Task: estimate the r2SCAN+rVV10 result for MoCl5 adsorbed on a full inhibitor layer of trimethoxy(phenyl)silane (bound by SiPh(OMe)3 + H* → SiC8H11O2* + CH4O; 2.1 per nm²) on a-SiO2 (4.1 OH/nm²) (1.45 nm² cell) (remark: not checked against measurements; one patch of a glass that a learned potential made; the slab has a lower form).
Answer: molecular adsorption energy, E(surface + molecule) − E(surface) − E(molecule) -0.68 eV